Simulation summary

At the DFT-r2SCAN level, GaLi$_3$Cs$_2$O$_4$ (Ibam) shows an elastic constant (C44) of 12.5 GPa, an elastic constant (C55) of 13.9 GPa and an elastic constant (C66) of 51.0 GPa. At the DFT-r2SCAN level, AuIrY$_2$ (P4/mmm) shows an elastic constant (C11) of 145 GPa, an elastic constant (C12) of 101 GPa, an elastic constant (C13) of 88.6 GPa, an elastic constant (C33) of 153 GPa, an elastic constant (C44) of 40.9 GPa and an elastic constant (C66) of 38.4 GPa. At the DFT-r2SCAN level, TiAgS$_2$ (P6$_3$/mmc) shows an elastic constant (C11) of 120 GPa, an elastic constant (C12) of 29.5 GPa, an elastic constant (C13) of 51.1 GPa, an elastic constant (C33) of 251 GPa and an elastic constant (C44) of 7.3 GPa. At the DFT-r2SCAN level, InHo$_2$Ge$_2$ (P4/mbm) shows an elastic constant (C11) of 102 GPa, an elastic constant (C12) of 56.0 GPa, an elastic constant (C13) of 56.2 GPa, an elastic constant (C33) of 143 GPa, an elastic constant (C44) of 53.4 GPa and an elastic constant (C66) of 18.0 GPa.